* orthorhombic Ta3B4 [Immm, No. 71]: RPBE (remark: not checked against measurements) ħ²ω_p² (Drude, E ∥ a) 40.7 eV², (ħω_p,b)² 33.1 eV², c-axis Drude plasma energy squared 29.7 eV²